Relaxed structures from a DFT study of C on Si's site near the interface of SiO2 on 4H-SiC(11-20)

They can include metastable forms and reference structures, such as a clean host or a free molecule. Learned potentials proposed many of the starting structures, and made any amorphous part.

A periodic cell (C81H4O57Si105), relaxed in r2SCAN:
247
Lattice="10.6618 0 0 0 10.0772 0 0.455 0.5969 26.1351" pbc="T T T"
C 8.06 2.193 0.519
Si 2.701 0.165 0.558
Si 8.041 0.276 0.621
C 2.772 2.076 0.572
C 10.045 7.245 0.648
Si 0.977 2.632 0.738
Si 4.528 5.207 0.701
Si 9.876 5.345 0.748
C 4.506 7.102 0.653
Si 6.297 7.672 0.654
C 0.951 9.465 0.734
C 6.339 9.556 0.651
Si 6.292 2.765 0.753
C 0.891 4.538 0.75
C 6.291 4.637 0.805
Si 1.181 7.645 0.893
Si 5.388 0.17 2.149
Si 8.976 2.751 2.111
C 8.958 9.681 2.15
Si 0.057 0.177 2.214
C 0.081 2.06 2.237
C 5.418 2.06 2.243
Si 3.655 2.673 2.169
C 3.643 4.56 2.222
C 8.997 4.648 2.248
C 7.24 7.127 2.198
Si 3.685 7.729 2.238
Si 8.998 7.812 2.184
C 3.585 9.629 2.157
Si 1.874 5.157 2.274
Si 7.212 5.247 2.29
C 1.95 7.031 2.373
Si 2.752 0.179 3.73
Si 8.078 0.211 3.712
C 2.756 2.07 3.73
C 8.099 2.105 3.7
C 9.88 7.135 3.732
Si 6.347 7.75 3.749
C 0.979 9.62 3.748
C 6.304 9.632 3.712
Si 0.976 2.686 3.778
Si 6.313 2.696 3.766
C 0.98 4.57 3.803
C 6.317 4.588 3.798
Si 4.543 5.209 3.766
Si 9.877 5.229 3.784
C 4.579 7.112 3.759
Si 0.998 7.733 3.816
Si 0.095 0.178 5.298
Si 5.431 0.178 5.277
C 0.098 2.068 5.314
C 5.435 2.072 5.306
Si 3.655 2.692 5.283
Si 8.985 2.703 5.276
C 3.659 4.583 5.306
C 8.99 4.594 5.313
Si 1.884 5.21 5.327
Si 7.212 5.219 5.322
C 1.89 7.107 5.334
C 7.223 7.116 5.293
Si 3.671 7.734 5.298
Si 8.991 7.748 5.287
C 3.653 9.623 5.275
C 8.974 9.638 5.265
Si 2.773 0.175 6.829
Si 8.101 0.181 6.823
C 2.772 2.07 6.829
C 8.103 2.076 6.827
Si 6.325 2.695 6.847
Si 4.555 5.213 6.847
Si 9.885 5.218 6.848
C 4.559 7.109 6.833
C 9.888 7.116 6.829
Si 6.335 7.736 6.835
C 0.993 9.624 6.839
C 6.324 9.624 6.823
Si 0.994 2.693 6.856
C 0.999 4.582 6.863
C 6.33 4.585 6.858
Si 1.004 7.735 6.861
C 5.442 2.069 8.391
C 10.772 2.071 8.402
Si 3.663 2.69 8.375
Si 8.995 2.695 8.379
C 3.672 4.579 8.389
C 9.004 4.585 8.385
Si 1.896 5.211 8.401
Si 7.227 5.214 8.392
C 1.899 7.108 8.393
C 7.23 7.109 8.373
Si 3.677 7.729 8.376
Si 9.005 7.735 8.376
C 3.665 9.618 8.371
C 8.994 9.624 8.367
Si 5.443 10.251 8.376
Si 10.772 10.254 8.388
C 2.777 2.061 9.909
C 8.109 2.068 9.922
Si 6.332 2.689 9.939
C 1.018 4.58 9.945
C 6.348 4.579 9.935
Si 4.571 5.206 9.931
Si 9.903 5.212 9.921
C 4.577 7.1 9.903
C 9.908 7.108 9.912
Si 1.02 7.732 9.934
Si 6.353 7.73 9.917
C 1 9.624 9.931
C 6.333 9.62 9.918
Si 2.78 10.244 9.921
Si 8.111 10.249 9.915
Si 1.002 2.692 9.953
Si 3.662 2.679 11.445
C 7.271 7.105 11.447
Si 3.698 7.712 11.443
C 5.439 2.066 11.485
C 10.769 2.081 11.518
Si 8.997 2.691 11.465
C 3.69 4.563 11.473
C 9.028 4.58 11.458
Si 1.923 5.21 11.486
Si 7.249 5.207 11.469
C 1.922 7.104 11.466
Si 9.044 7.735 11.461
C 3.671 9.603 11.461
C 9 9.622 11.453
Si 5.437 10.251 11.464
Si 10.777 10.257 11.482
C 2.736 2.034 12.93
C 4.646 7.034 12.921
C 8.082 2.044 12.997
Si 6.329 2.685 13.045
C 6.377 4.569 13.029
Si 4.595 5.157 13.025
Si 9.949 5.228 12.978
C 9.954 7.111 13.006
Si 1.076 7.74 13.027
Si 6.383 7.736 12.97
C 0.999 9.617 13.02
C 6.303 9.626 12.998
Si 2.767 10.229 13.005
Si 8.082 10.224 12.993
Si 1.017 2.722 13.076
C 1.082 4.62 13.062
Si 8.972 2.725 14.449
Si 3.873 7.675 14.436
Si 3.57 2.589 14.459
C 9.038 4.604 14.486
Si 7.291 5.298 14.508
C 7.268 7.158 14.518
Si 9.027 7.695 14.537
C 3.726 9.517 14.501
C 8.99 9.552 14.474
Si 10.699 10.21 14.527
C 5.36 2.031 14.574
C 10.717 2.029 14.599
C 3.731 4.493 14.625
Si 1.995 5.321 14.623
C 2.082 7.203 14.558
Si 5.456 10.214 14.599
H 8.495 9.93 15.376
H 2.874 2.068 15.651
O 0.961 5.041 15.846
O 4.789 7.269 15.776
O 3.063 9.479 15.827
O 5.49 2.677 15.887
O 6.45 5 15.875
Si 10.015 5.297 15.931
O 9.712 6.911 15.859
O 0.561 9.456 15.88
O 6.217 9.468 15.858
O 8.438 2.328 15.965
O 0.326 2.417 16.01
Si 5.011 4.265 16.027
Si 6.335 7.822 16.02
Si 1.79 8.404 15.991
Si 9.665 2.78 16.959
O 9.593 4.403 17.232
O 1.688 7.616 17.387
O 4.449 4.557 17.498
O 7.054 7.511 17.462
O 9.641 2.011 18.344
Si 1.868 7.751 18.986
Si 7.312 8.055 18.999
Si 4.693 4.224 19.058
O 3.459 7.994 19.175
O 8.788 8.732 19.174
O 6.025 9.017 19.222
O 4.074 2.795 19.394
O 6.261 4.221 19.421
O 0.798 8.861 19.497
O 3.868 10.393 19.592
O 1.566 6.405 19.848
Si 9.4 2.064 19.941
Si 4.541 8.979 19.86
O 3.946 5.321 19.956
O 7.291 6.979 20.205
Si 10.019 9.155 20.178
Si 3.441 1.657 20.319
O 1.84 1.863 20.327
O 7.871 2.378 20.298
O 9.834 0.635 20.506
O 10.315 3.194 20.644
Si 6.968 3.624 20.762
Si 2.625 5.64 20.819
Si 1.1 2.921 21.292
O 1.916 4.312 21.382
O 7.831 4.803 21.445
O 4.672 8.594 21.42
Si 7.322 6.31 21.683
O 10.037 8.464 21.657
O 5.86 3.186 21.824
O 3.882 1.601 21.864
O 3.145 6.537 22.068
O 5.82 6.384 22.298
Si 4.517 7.338 22.418
Si 5.146 2.077 22.76
O 1 2.291 22.791
O 8.333 6.967 22.783
Si 9.116 8.368 22.981
O 6.09 0.861 23.13
O 8.085 9.553 23.132
O 8.04 2.176 23.849
O 4.43 7.893 23.926
Si 7.449 0.645 24.137
O 4.532 2.84 24.054
Si 0.84 3.14 24.149
O 10.06 3.858 24.071
O 2.214 4.013 24.336
O 7.556 4.64 24.41
O 10.122 8.266 24.372
Si 8.625 3.387 24.711
Si 3.634 3.642 25.098
O 8.82 10.412 25.275
O 7.386 7.468 25.45
Si 3.945 8.369 25.364
O 3.76 10 25.425
O 6.351 10.51 25.447
O 4.289 5.083 25.523
Si 7.706 5.85 25.491
C 10.507 8.664 25.533
O 0.745 2.411 25.605
O 0.568 9.785 25.571
H 5.983 2.93 25.722
O 9.32 5.712 25.659
O 2.445 7.757 25.683
H 1.883 5.519 26.015

A periodic cell (C81H4O57Si105, charge +2), relaxed in HSE06:
247
Lattice="10.6618 0 0 0 10.0772 0 0.455 0.5969 26.1351" pbc="T T T"
O 0.818 9.079 0.017
C 8.125 2.044 0.522
Si 2.958 0.305 0.63
C 2.88 2.177 0.584
C 4.507 7.085 0.625
C 9.849 7.18 0.607
Si 1.017 7.468 0.588
Si 6.302 7.591 0.647
C 6.454 9.487 0.579
Si 8.166 0.129 0.734
C 0.879 4.539 0.738
Si 4.547 5.193 0.704
Si 1.039 2.644 0.76
Si 6.323 2.683 0.768
C 6.305 4.56 0.811
Si 9.823 5.261 0.759
C 1.143 9.955 0.875
Si 5.485 0.153 2.184
Si 3.708 2.723 2.208
Si 8.995 2.724 2.154
C 3.648 4.605 2.225
Si 1.866 5.202 2.248
C 1.853 7.136 2.189
C 7.225 7.107 2.207
Si 3.663 7.743 2.191
Si 8.993 7.762 2.249
C 3.696 9.646 2.187
C 5.46 2.042 2.265
C 0.114 2.124 2.272
C 8.98 4.614 2.264
Si 7.204 5.219 2.307
C 9.022 9.647 2.256
Si 0.072 0.278 2.379
C 2.788 2.097 3.73
C 8.123 2.095 3.722
C 4.547 7.13 3.73
C 9.888 7.123 3.747
C 6.352 9.622 3.734
Si 2.81 0.208 3.76
Si 8.107 0.206 3.792
Si 1.015 2.735 3.812
Si 6.339 2.698 3.796
C 1.002 4.615 3.79
C 6.316 4.59 3.805
Si 4.545 5.232 3.781
Si 9.884 5.223 3.804
Si 6.334 7.74 3.761
Si 0.996 7.75 3.773
C 1.032 9.639 3.787
Si 0.126 0.199 5.344
Si 5.455 0.189 5.302
C 0.123 2.091 5.318
C 5.453 2.08 5.313
Si 3.678 2.712 5.304
Si 9.006 2.714 5.303
C 3.668 4.602 5.305
C 8.999 4.6 5.316
Si 1.899 5.238 5.333
Si 7.22 5.226 5.337
C 1.897 7.131 5.288
C 7.224 7.121 5.288
Si 3.674 7.753 5.297
Si 8.997 7.751 5.311
C 3.681 9.641 5.284
C 9.01 9.643 5.3
Si 2.792 0.195 6.846
C 2.786 2.088 6.826
C 8.118 2.087 6.831
C 4.566 7.126 6.818
C 9.898 7.127 6.828
Si 6.342 7.749 6.843
C 6.344 9.636 6.827
Si 8.118 0.194 6.854
Si 1.012 2.716 6.872
Si 6.34 2.709 6.863
C 1.011 4.604 6.853
C 6.339 4.598 6.857
Si 4.565 5.231 6.854
Si 9.897 5.232 6.86
Si 1.013 7.751 6.851
C 1.016 9.639 6.85
Si 5.453 0.192 8.384
Si 10.784 0.196 8.401
C 5.452 2.086 8.387
C 10.782 2.09 8.398
Si 3.675 2.71 8.38
Si 9.006 2.713 8.39
C 3.68 4.599 8.379
C 9.011 4.601 8.38
Si 1.907 5.232 8.401
Si 7.236 5.231 8.397
C 1.908 7.127 8.372
C 7.239 7.126 8.365
Si 3.684 7.749 8.372
Si 9.014 7.752 8.384
C 3.679 9.637 8.369
C 9.009 9.64 8.374
C 2.781 2.081 9.896
C 8.114 2.088 9.917
Si 6.339 2.711 9.94
C 1.023 4.601 9.931
C 6.353 4.599 9.926
Si 4.578 5.228 9.926
Si 9.91 5.232 9.921
C 4.583 7.121 9.887
C 9.916 7.127 9.904
Si 1.025 7.753 9.925
Si 6.359 7.751 9.913
C 1.009 9.644 9.925
C 6.341 9.64 9.911
Si 2.786 10.266 9.921
Si 8.117 10.27 9.921
Si 1.009 2.714 9.954
Si 3.665 2.704 11.435
C 9.029 4.602 11.447
C 1.926 7.127 11.447
C 7.276 7.128 11.432
Si 3.7 7.737 11.428
C 3.675 9.626 11.449
C 9.004 9.645 11.445
C 5.441 2.09 11.473
C 10.769 2.104 11.505
Si 8.999 2.714 11.464
C 3.692 4.586 11.453
Si 1.926 5.234 11.475
Si 7.253 5.231 11.463
Si 9.047 7.758 11.455
Si 5.438 10.275 11.455
Si 10.779 10.281 11.475
C 2.732 2.058 12.907
C 4.648 7.061 12.895
C 8.082 2.07 12.99
Si 6.328 2.711 13.034
C 1.079 4.646 13.042
C 6.376 4.595 13.012
Si 4.595 5.183 13.002
Si 9.948 5.253 12.966
C 9.955 7.135 12.99
Si 1.074 7.767 13.009
Si 6.382 7.764 12.951
C 0.998 9.643 13.002
C 6.301 9.654 12.981
Si 8.081 10.25 12.983
Si 2.764 10.255 12.99
Si 1.015 2.747 13.062
Si 3.567 2.619 14.431
Si 8.975 2.753 14.442
Si 3.865 7.708 14.403
C 9.034 4.632 14.472
Si 7.285 5.328 14.492
C 2.079 7.234 14.534
C 7.265 7.187 14.494
Si 9.025 7.723 14.518
C 3.715 9.55 14.488
C 8.988 9.579 14.457
Si 10.694 10.243 14.505
C 5.355 2.069 14.559
C 10.722 2.062 14.589
C 3.722 4.524 14.581
Si 1.991 5.353 14.594
Si 5.445 10.25 14.577
H 8.493 9.957 15.359
H 2.873 2.108 15.628
O 4.775 7.301 15.738
O 0.961 5.082 15.818
O 9.703 6.943 15.839
O 3.058 9.506 15.794
O 6.209 9.5 15.826
O 5.476 2.722 15.851
O 6.429 5.042 15.853
Si 10.017 5.334 15.907
O 0.557 9.492 15.855
O 8.461 2.359 15.966
O 0.34 2.455 15.976
Si 4.99 4.308 15.976
Si 6.313 7.858 15.972
Si 1.782 8.441 15.961
Si 9.696 2.826 16.936
O 9.611 4.443 17.213
O 4.369 4.621 17.425
O 6.995 7.554 17.429
O 1.652 7.677 17.372
O 9.705 2.084 18.343
Si 7.195 8.115 18.944
Si 4.583 4.236 18.964
Si 1.772 7.761 18.969
O 4.049 2.753 19.23
O 3.36 7.975 19.227
O 8.668 8.776 19.174
O 5.904 9.077 19.166
O 6.151 4.272 19.337
O 0.687 8.848 19.511
O 3.689 10.382 19.625
O 1.454 6.406 19.811
Si 4.439 8.999 19.837
Si 9.354 2.101 19.908
O 3.793 5.23 19.941
O 7.133 7.034 20.145
Si 9.908 9.184 20.149
Si 3.317 1.724 20.196
O 1.735 2.011 20.222
O 7.801 2.413 20.178
O 9.741 0.661 20.489
Si 6.907 3.665 20.622
O 10.191 3.194 20.757
Si 2.505 5.662 20.796
Si 1.021 2.97 21.3
O 7.758 4.838 21.325
O 4.646 8.628 21.399
O 1.768 4.389 21.456
Si 7.169 6.308 21.574
O 5.843 3.242 21.748
O 9.87 8.524 21.66
O 3.728 1.795 21.764
O 3.049 6.596 22.018
O 5.684 6.338 22.223
Si 4.435 7.358 22.361
Si 4.992 2.231 22.627
O 8.14 6.957 22.716
O 1.048 2.256 22.783
Si 8.944 8.314 22.936
O 5.884 0.94 22.985
O 7.954 9.505 23.301
Si 7.131 0.657 23.932
O 4.441 7.948 23.874
O 8.145 1.912 24.004
O 4.528 2.91 24.017
O 10.078 3.675 24.134
Si 0.895 3.044 24.166
O 2.202 3.997 24.387
O 7.568 4.456 24.438
O 9.899 8.049 24.365
Si 8.656 3.241 24.774
Si 3.661 3.707 25.093
Si 3.942 8.335 25.33
O 6.45 10.468 25.402
O 4.316 5.141 25.489
Si 7.705 5.716 25.485
O 7.406 7.347 25.467
O 2.451 7.62 25.518
C 9.794 8.534 25.549
O 3.772 9.97 25.525
O 9.316 5.55 25.649
O 9.362 9.741 25.644
O 0.862 2.302 25.652
H 6.01 2.835 25.739
H 1.839 5.506 25.979

A periodic cell (C81H4O57Si105, charge +1, net moment 1 μB), relaxed in HSE06:
247
Lattice="10.6618 0 0 0 10.0772 0 0.455 0.5969 26.1351" pbc="T T T"
C 8.123 2.042 0.517
C 2.845 2.117 0.586
C 4.519 7.065 0.645
C 9.87 7.225 0.628
Si 1.029 7.682 0.585
C 6.446 9.486 0.599
Si 8.159 0.123 0.748
Si 2.882 0.216 0.667
C 0.887 4.521 0.744
Si 4.549 5.177 0.717
Si 6.302 7.587 0.661
Si 1.015 2.612 0.754
Si 6.325 2.678 0.77
C 6.312 4.553 0.823
Si 9.859 5.295 0.765
C 1.123 9.753 0.863
Si 9.008 2.71 2.148
Si 5.474 0.144 2.189
Si 3.69 2.694 2.195
C 3.645 4.582 2.23
Si 1.863 5.205 2.233
C 1.858 7.127 2.197
C 7.228 7.097 2.219
Si 3.659 7.73 2.206
C 3.708 9.63 2.212
Si 0.102 0.199 2.32
C 5.456 2.033 2.264
C 0.11 2.074 2.268
C 8.994 4.609 2.263
Si 7.216 5.21 2.312
Si 8.993 7.763 2.252
C 9.011 9.641 2.269
C 2.786 2.076 3.736
C 8.121 2.089 3.723
C 4.552 7.111 3.743
C 6.354 9.613 3.741
Si 2.804 0.185 3.761
Si 8.111 0.198 3.791
Si 1.01 2.708 3.795
Si 6.337 2.687 3.791
C 1.004 4.596 3.787
C 6.319 4.577 3.811
Si 4.545 5.214 3.777
Si 9.891 5.214 3.8
C 9.891 7.114 3.753
Si 1.006 7.743 3.768
Si 6.335 7.731 3.764
C 1.025 9.629 3.798
Si 0.13 0.185 5.334
Si 5.454 0.175 5.299
C 0.122 2.079 5.32
C 5.452 2.067 5.315
Si 3.675 2.695 5.297
Si 9.008 2.703 5.297
C 3.67 4.585 5.309
C 9.002 4.59 5.319
Si 1.898 5.221 5.324
Si 7.222 5.214 5.335
C 1.899 7.114 5.296
C 7.227 7.11 5.295
Si 3.675 7.737 5.298
Si 9.002 7.741 5.307
C 3.681 9.625 5.295
C 9.011 9.633 5.307
Si 2.792 0.18 6.844
Si 8.12 0.182 6.85
C 2.786 2.074 6.83
C 8.118 2.076 6.833
C 4.568 7.111 6.825
C 9.9 7.115 6.833
Si 1.016 7.738 6.847
Si 6.344 7.736 6.842
C 6.345 9.624 6.832
Si 1.011 2.702 6.864
Si 6.34 2.696 6.858
C 1.012 4.59 6.855
C 6.341 4.585 6.86
Si 4.566 5.216 6.85
Si 9.899 5.22 6.856
C 1.015 9.627 6.856
C 5.452 2.073 8.39
C 10.782 2.077 8.4
Si 3.675 2.696 8.376
Si 9.007 2.701 8.385
C 3.682 4.585 8.383
C 9.014 4.589 8.382
Si 1.908 5.219 8.396
Si 7.238 5.218 8.394
C 1.91 7.114 8.377
C 7.242 7.113 8.37
Si 3.686 7.735 8.37
Si 9.017 7.74 8.381
C 3.68 9.624 8.374
C 9.01 9.628 8.378
Si 5.454 10.256 8.381
Si 10.786 10.26 8.397
C 2.783 2.069 9.899
C 8.115 2.076 9.918
Si 1.009 2.701 9.949
Si 6.34 2.698 9.936
C 1.025 4.589 9.933
C 6.355 4.587 9.928
Si 4.579 5.215 9.923
Si 9.912 5.22 9.917
C 4.586 7.108 9.891
C 9.918 7.114 9.908
Si 1.027 7.741 9.924
Si 6.361 7.738 9.911
C 1.01 9.632 9.929
C 6.343 9.627 9.914
Si 2.787 10.253 9.919
Si 8.119 10.258 9.918
Si 3.666 2.691 11.432
C 9.032 4.59 11.448
C 7.278 7.116 11.435
Si 3.703 7.724 11.427
C 9.006 9.633 11.447
C 5.441 2.078 11.475
C 10.77 2.092 11.507
Si 9 2.702 11.459
C 3.694 4.574 11.455
Si 1.928 5.221 11.472
Si 7.254 5.219 11.461
C 1.928 7.115 11.451
Si 9.049 7.746 11.453
C 3.676 9.614 11.451
Si 5.44 10.263 11.453
Si 10.781 10.269 11.473
C 2.733 2.046 12.908
C 4.65 7.049 12.899
C 8.083 2.058 12.988
Si 6.329 2.699 13.031
C 1.081 4.634 13.043
C 6.378 4.583 13.013
Si 4.597 5.172 13.001
Si 9.95 5.242 12.963
C 9.958 7.124 12.992
Si 1.077 7.755 13.009
Si 6.384 7.752 12.951
C 1 9.631 13.003
C 6.303 9.642 12.982
Si 2.767 10.243 12.989
Si 8.083 10.237 12.981
Si 1.016 2.736 13.06
Si 3.569 2.608 14.43
Si 8.976 2.742 14.436
Si 3.869 7.697 14.406
C 9.036 4.621 14.471
Si 7.287 5.316 14.49
C 2.081 7.223 14.538
C 7.267 7.177 14.497
Si 9.027 7.711 14.517
C 3.717 9.539 14.488
C 8.989 9.567 14.457
Si 10.696 10.231 14.502
C 5.357 2.057 14.558
C 10.721 2.05 14.588
C 3.725 4.513 14.584
Si 1.993 5.341 14.594
Si 5.447 10.238 14.574
H 8.496 9.945 15.359
H 2.877 2.098 15.629
O 4.78 7.293 15.743
O 0.963 5.069 15.819
O 9.705 6.929 15.839
O 3.06 9.498 15.795
O 6.211 9.492 15.826
O 5.48 2.709 15.851
O 6.433 5.029 15.853
Si 10.018 5.32 15.906
O 0.559 9.483 15.854
O 8.457 2.349 15.959
O 0.335 2.441 15.977
Si 4.994 4.295 15.977
Si 6.318 7.85 15.976
Si 1.784 8.433 15.963
Si 9.688 2.811 16.934
O 9.609 4.429 17.211
O 4.378 4.608 17.427
O 7.004 7.552 17.433
O 1.654 7.676 17.376
O 9.682 2.063 18.335
Si 4.59 4.244 18.973
Si 1.774 7.775 18.975
Si 7.206 8.105 18.955
O 3.36 8 19.226
O 8.675 8.775 19.183
O 5.914 9.063 19.179
O 4.034 2.776 19.257
O 6.158 4.268 19.342
O 0.688 8.861 19.51
O 3.727 10.4 19.623
O 1.46 6.42 19.814
Si 9.351 2.101 19.907
O 3.81 5.27 19.923
Si 4.449 9.004 19.853
O 7.153 7.016 20.144
Si 3.322 1.725 20.217
O 1.736 1.988 20.229
O 7.8 2.415 20.186
Si 9.912 9.187 20.167
O 9.74 0.666 20.495
Si 6.903 3.663 20.64
O 10.203 3.208 20.715
Si 2.518 5.672 20.791
Si 1.022 2.972 21.29
O 7.756 4.832 21.342
O 1.787 4.384 21.416
O 4.641 8.629 21.412
Si 7.183 6.31 21.589
O 5.827 3.237 21.747
O 9.886 8.525 21.671
O 3.728 1.781 21.781
O 3.057 6.596 22.018
O 5.693 6.345 22.219
Si 4.44 7.358 22.382
Si 4.993 2.221 22.649
O 8.157 6.968 22.715
O 1.028 2.288 22.773
O 5.899 0.938 22.988
Si 8.963 8.324 22.961
O 7.963 9.519 23.279
Si 7.149 0.664 23.941
O 4.448 7.926 23.893
O 8.147 1.935 23.984
O 4.53 2.9 24.029
O 10.053 3.731 24.072
Si 0.874 3.098 24.153
O 2.217 4.009 24.355
O 7.571 4.477 24.449
O 9.909 8.071 24.379
Si 8.663 3.258 24.766
Si 3.644 3.676 25.113
Si 3.952 8.325 25.357
O 6.48 10.473 25.407
O 4.319 5.103 25.513
Si 7.718 5.723 25.508
O 7.405 7.35 25.475
O 3.833 9.957 25.541
O 0.795 2.381 25.616
O 2.47 7.645 25.58
C 9.8 8.563 25.568
O 9.293 9.741 25.648
H 6.007 2.84 25.741
O 9.329 5.578 25.668
O 1.179 9.742 25.847
H 1.854 5.508 25.997

A periodic cell (C81H4O57Si105, charge +1, net moment 1 μB), relaxed in HSE06:
247
Lattice="10.6618 0 0 0 10.0772 0 0.455 0.5969 26.1351" pbc="T T T"
C 8.11 2.097 0.537
Si 2.771 0.142 0.598
C 2.81 2.049 0.579
C 6.466 9.497 0.558
Si 8.141 0.211 0.748
Si 4.562 5.176 0.739
C 4.534 7.066 0.656
Si 6.333 7.597 0.657
C 0.996 9.498 0.701
Si 1.009 2.586 0.756
Si 6.321 2.708 0.775
C 0.921 4.459 0.788
C 6.328 4.577 0.831
Si 1.123 7.632 0.817
Si 9.906 5.232 0.876
C 10.084 7.044 0.983
Si 5.443 0.124 2.148
Si 0.084 0.143 2.229
Si 3.681 2.644 2.187
Si 8.998 2.681 2.177
C 3.668 4.531 2.245
C 7.232 7.077 2.228
Si 3.694 7.69 2.24
C 3.647 9.593 2.163
C 8.987 9.62 2.239
C 0.101 2.014 2.25
C 5.449 2.011 2.251
C 8.986 4.545 2.318
Si 1.891 5.135 2.283
Si 7.224 5.189 2.333
C 1.947 7.023 2.326
Si 8.991 7.731 2.282
Si 2.786 0.143 3.739
C 2.778 2.034 3.733
C 8.108 2.045 3.734
C 1.01 9.576 3.736
C 6.326 9.586 3.717
Si 8.093 0.162 3.779
Si 0.998 2.653 3.791
Si 6.329 2.653 3.791
C 0.999 4.538 3.813
C 6.323 4.544 3.824
Si 4.553 5.174 3.792
Si 9.889 5.177 3.831
C 4.577 7.074 3.768
C 9.889 7.08 3.809
Si 1.011 7.686 3.809
Si 6.344 7.702 3.774
Si 0.114 0.142 5.301
Si 5.439 0.143 5.287
C 0.111 2.033 5.316
C 5.442 2.034 5.314
Si 3.666 2.66 5.295
Si 8.998 2.664 5.303
C 3.667 4.549 5.318
C 8.998 4.551 5.343
Si 1.895 5.178 5.341
Si 7.222 5.181 5.347
C 1.9 7.074 5.332
C 7.229 7.079 5.309
Si 3.675 7.699 5.308
Si 8.999 7.706 5.337
C 3.665 9.589 5.279
C 8.994 9.596 5.298
C 2.778 2.04 6.828
C 8.108 2.042 6.837
C 4.566 7.079 6.835
Si 6.339 7.705 6.847
C 1.003 9.593 6.835
C 6.333 9.594 6.824
Si 2.78 10.224 6.833
Si 8.109 10.228 6.845
Si 1.002 2.664 6.862
Si 6.332 2.664 6.858
C 1.006 4.553 6.867
C 6.335 4.553 6.868
Si 4.561 5.184 6.858
Si 9.894 5.186 6.871
C 9.897 7.082 6.857
Si 1.011 7.704 6.864
C 5.443 2.044 8.389
C 10.774 2.046 8.398
Si 3.667 2.667 8.374
Si 8.999 2.671 8.386
C 3.675 4.555 8.387
C 9.007 4.559 8.393
Si 1.902 5.188 8.403
Si 7.232 5.19 8.399
C 1.905 7.084 8.39
C 7.236 7.085 8.376
Si 3.68 7.706 8.375
Si 9.01 7.711 8.392
C 3.669 9.595 8.367
C 9 9.599 8.374
Si 5.445 10.227 8.375
Si 10.776 10.23 8.385
C 2.775 2.042 9.898
C 8.107 2.05 9.918
Si 1.002 2.674 9.947
Si 6.332 2.672 9.935
C 1.018 4.562 9.938
C 6.348 4.561 9.931
Si 4.574 5.189 9.925
Si 9.906 5.194 9.922
C 4.58 7.082 9.895
C 9.912 7.088 9.916
Si 1.021 7.714 9.928
Si 6.354 7.713 9.914
C 1.002 9.606 9.921
C 6.334 9.602 9.91
Si 2.779 10.227 9.912
Si 8.11 10.232 9.915
Si 3.658 2.668 11.43
C 9.025 4.567 11.45
C 7.273 7.094 11.438
Si 3.697 7.702 11.427
C 3.669 9.591 11.446
C 8.998 9.611 11.444
Si 5.432 10.241 11.449
C 5.433 2.055 11.474
C 10.763 2.069 11.504
Si 8.993 2.68 11.456
C 3.688 4.551 11.456
Si 1.923 5.199 11.474
Si 7.249 5.197 11.461
C 1.923 7.092 11.454
Si 9.043 7.724 11.455
Si 10.773 10.247 11.467
C 2.726 2.026 12.907
C 4.646 7.028 12.897
C 8.074 2.039 12.982
Si 6.321 2.68 13.029
C 1.077 4.615 13.044
C 6.373 4.564 13.013
Si 4.592 5.152 12.999
Si 9.947 5.224 12.96
C 9.952 7.106 12.992
Si 1.072 7.737 13.008
Si 6.379 7.734 12.952
C 0.994 9.613 12.999
C 6.298 9.623 12.979
Si 2.76 10.224 12.983
Si 8.076 10.22 12.976
Si 1.009 2.716 13.056
Si 3.562 2.591 14.429
Si 8.969 2.728 14.424
Si 3.865 7.68 14.401
C 9.034 4.609 14.464
Si 7.286 5.302 14.485
C 2.078 7.206 14.533
C 7.261 7.162 14.5
Si 9.021 7.7 14.514
C 3.714 9.521 14.479
C 8.983 9.554 14.454
Si 10.691 10.215 14.499
C 5.35 2.041 14.557
C 10.712 2.035 14.582
C 3.721 4.495 14.583
Si 1.99 5.325 14.592
Si 5.441 10.222 14.569
H 8.49 9.931 15.356
H 2.869 2.082 15.628
O 4.772 7.278 15.74
O 6.439 5.009 15.848
O 0.958 5.06 15.818
O 9.702 6.925 15.837
O 3.054 9.486 15.785
O 6.203 9.478 15.824
O 8.441 2.345 15.945
O 5.474 2.694 15.85
Si 10.015 5.318 15.896
O 0.555 9.464 15.85
O 0.321 2.439 15.968
Si 4.998 4.282 15.971
Si 6.308 7.837 15.98
Si 1.784 8.417 15.954
Si 9.67 2.822 16.914
O 9.593 4.437 17.2
O 4.403 4.623 17.42
O 1.68 7.655 17.367
O 6.971 7.554 17.452
O 9.653 2.098 18.323
Si 7.228 8.197 18.931
Si 4.61 4.32 18.976
Si 1.782 7.868 18.957
O 8.676 8.946 19.002
O 3.369 8.085 19.213
O 5.914 9.12 19.18
O 4.159 2.816 19.273
O 6.156 4.468 19.413
O 0.699 9.014 19.365
O 3.72 10.469 19.674
Si 9.328 2.209 19.89
O 3.719 5.309 19.857
O 1.439 6.581 19.887
Si 4.455 9.075 19.866
Si 9.908 9.323 20.001
Si 3.358 1.822 20.223
O 1.78 2.136 20.199
O 7.79 2.566 20.181
O 7.316 7.197 20.202
O 9.719 0.769 20.468
O 10.211 3.305 20.675
Si 6.924 3.824 20.682
Si 2.503 5.762 20.798
Si 1.021 3.075 21.271
O 1.744 4.501 21.446
O 7.83 4.964 21.373
O 4.649 8.695 21.424
O 9.858 8.584 21.45
Si 7.327 6.465 21.639
O 3.739 1.92 21.788
O 5.865 3.376 21.802
O 3.148 6.615 22.018
O 5.824 6.49 22.243
Si 4.504 7.414 22.39
Si 5.016 2.326 22.653
O 1 2.363 22.746
O 8.326 7.109 22.775
Si 9.06 8.541 22.825
O 5.898 1.019 22.956
O 7.978 9.657 23.154
Si 7.149 0.741 23.906
O 4.442 7.919 23.917
O 8.12 2.033 23.975
O 10.29 8.822 24.009
O 4.549 2.94 24.056
Si 0.871 3.162 24.141
O 10.055 3.806 24.091
O 2.227 4.037 24.352
O 7.615 4.568 24.467
Si 8.666 3.325 24.781
C 10.383 9.624 25.016
Si 3.63 3.672 25.138
Si 3.952 8.333 25.374
O 0.902 9.931 25.402
O 6.501 10.465 25.362
Si 7.772 5.792 25.543
O 7.433 7.399 25.465
O 3.843 9.972 25.473
O 9.333 10.115 25.524
O 0.781 2.409 25.588
O 4.301 5.091 25.561
O 2.442 7.744 25.647
H 6.025 2.871 25.731
O 9.384 5.686 25.728
H 1.851 5.487 26.04
